[one-shot HSE06 on r2SCAN+rVV10 orbitals and geometries] a free-standing (100) film of 4 cation layers cut from polar orthorhombic (Pca21) ZrO2, polar axis c, with 2 H2O taken up on each face per 26 Å² cell (remark: not checked against measurements; sensitive to the arrangement of H; the k-mesh can miss a band edge): IP (average of both sides) = 7.22 eV, E_ea averaged over the two sides = 1.35 eV, calculated band gap (counting any surface states) = 5.87 eV
[PBE0-D3(BJ)//ωB97X-D3(BJ)] gaseous Ni(PF3)4, name: tetrakis(trifluorophosphine)nickel (remark: not checked against measurements; the double hybrid and the other functionals disagree): first vertical ionization energy = 9.29 eV, adiabatic IE = 8.28 eV
[binary-encounter-Bethe (BEB) theory on Hartree-Fock orbitals with an ωB97M-V threshold] gaseous SiMe3(nPr), name: trimethyl(propyl)silane (remark: not checked against measurements): total ionization cross section at an incident electron energy of 70 eV = 20.1 Å², total ionization cross section at an incident electron energy of 100 eV = 19.4 Å², total ionization cross section at an incident electron energy of 200 eV = 15.2 Å², total ionization cross section at an incident electron energy of 500 eV = 8.78 Å², total ionization cross section at an incident electron energy of 1000 eV = 5.29 Å²
[rev-vdW-DF2] CH3O adsorbed on Ru(0001) precovered with 11.8 O per nm², 1.02 nm² cell: d_min(O–Ru), adsorbate O to surface Ru = 2.12 Å, C–H bond length in the adsorbate = 1.10 Å, C–O bond length in the adsorbate = 1.44 Å
[rev-vdW-DF2] hydroxylated hexagonal La2O3(0001) surface with 10.0 OH/nm², band of the bend of OH bonded to three La (the highest in wavenumber of 6 such; one mode per cell), computational cell 1.2 nm² in area (remark: not checked against measurements; one of several forms of this termination): out-of-plane IR intensity per cell = 0.1 km/mol
[PBEsol] orthorhombic Ba2BiSb2 (space group Immm), crystal structure from r²SCAN, cell edges a, b, c in order of increasing length (remark: without dispersion, so weakly bound layers or chains may lie too far apart): resistivity–mean free path product for transport along a, constant-λ approximation = 36.2 ×10⁻¹⁶ Ω m², b-axis ρ₀λ figure of merit in the constant-mean-free-path approximation = 13.0 ×10⁻¹⁶ Ω m², ρλ along the c axis at constant λ = 176 ×10⁻¹⁶ Ω m², product of bulk resistivity and electron mean free path ρ_0λ (constant λ, conductivity averaged over directions) = 27.2 ×10⁻¹⁶ Ω m²
[r2SCAN-D4//ωB97X-D3(BJ)] gaseous HC3N, name: cyanoacetylene (remark: this method's mean absolute error is over its lab check's limit): first vertical ionization energy = 11.40 eV, EA_adiab = 0.42 eV
[rev-vdW-DF2//r2SCAN+rVV10] clean w-ZnO(10-10), reaction Zn* + Hacnac(g) → Zn(acnac)* + H* (on O) (acnac = 4-iminopent-2-en-2-olate) at a top Zn atom (originally bonded to 3 O), periodic surface cell, 1.34 nm² in area (remark: not checked against measurements): ΔE_uptake of the ligand = -1.87 eV
[r2SCAN-D4/SMD//B3LYP-D4] aqueous cleavage of the Si-Cl bond of Si(OSiH3)2(OH)-Cl (a cluster model of SiO2 with leftover Cl) by HF, 3 additional explicit H₂O, etchant at 1 mol L⁻¹, associative reaction path (remark: this method missed its lab check): Gibbs free energy of the reactant complex relative to the separated reactants at 25 °C = 17.8 kJ/mol, relative Gibbs free energy of TS1 (Si-F bond forming and 2 H transfers, 25 °C, separated reactants set to zero) = 40.5 kJ/mol, ΔG(separated reactants → intermediate adduct) at 25 °C = 20.3 kJ/mol, ΔG of the product complex vs. separated reactants (25 °C) = -31.0 kJ/mol
[r2SCAN+rVV10] hydrogen-passivated silicon (110) surface outside the reaction site, reaction Si3H8(g) → Si2H5* + SiH3* (dissociative adsorption) at two top atoms that surface each other across a trough (bare Si and bare Si), slab model with a 1.25 nm² lateral cell: ΔZPE‡ (transition state minus adsorbed state) = -0.03 eV, ZPE contribution to the saddle-point energy relative to the separated reactants = -0.03 eV, zero-point vibrational energy (ZPVE) correction to the adsorption energy of the reactant before it reacts = 0.00 eV, ZPE correction to the reaction energy, separated reactants → product = 0.05 eV
[optB88-vdW//rev-vdW-DF2] Rh(acac)2* on Rh(111) with 23.5 B* per nm², 1.57 nm² cell, acac: acetylacetonate (remark: the same calculation in rev-vdW-DF2 missed its lab check on clean surfaces; the surface itself rearranges; the layer rearranges into a higher form than its reference, and a lower one may exist; the layer has a lower arrangement that the search missed; the search may have missed a lower arrangement of the layer): formation energy relative to Rh(s), CH4(g), H2O(g) and H2(g) = 6.98 eV
[r2SCAN with HSE06 band edges] aluminum arsenide, W interstitial defect (remark: a lower state may be missing; such peaks were too low in GaN): luminescence peak if a centre of charge 0 captures a hole radiatively = 0.94 eV
[r2SCAN with semicore states] amorphous In-Ga-Zn-O (In:Ga:Zn = 3:1:1), O atom (bonded to 3 In at 2.09 to 2.15 Å), sample 3, generated by quenching, no defect introduced (remark: such values missed their lab check; a learned potential made the glass): nuclear quadrupole coupling constant C_Q of ¹⁷O = 3.96 MHz
[HSE06] bixbyite In2O3 (space group Ia-3), Ga on In's site, charge +1, spin 1/2, on the In site with 6 O at a mean 2.18 Å, about C1 symmetry, nucleus: In with 5 O at 2.09 to 2.19 Å, 2.54 Å from the atom with the most spin (remark: the isotropic part lacks core polarization): principal ¹¹⁵In hyperfine coupling constant of smallest magnitude = -221 MHz, intermediate-magnitude principal value of the ¹¹⁵In hyperfine tensor = -225 MHz, largest-magnitude principal component of the indium-115 hyperfine interaction = -230 MHz
[ωB97M-V//ωB97X-D3(BJ)] gas-phase dissociation Hdmap⁺ → (CH3)2NCH2C(CH3)OH + H⁺, parent molecule: 1-dimethylamino-2-propanol (remark: not checked against measurements): dissociation energy at 0 K = 9.79 eV
[optB88-vdW//rev-vdW-DF2] reaction MoH2Cp2* → MoHCp2* + H* on Mo(110) precovered with 1.7 (Cp) per nm², slab area 1.75 × 10⁻¹⁴ cm² per cell (remark: the same calculation in rev-vdW-DF2 missed its lab check on clean surfaces' barriers; the clean surface's value is doubtful): difference in gas-referenced transition-state energy between the covered and clean surfaces (covered − clean) = 0.36 eV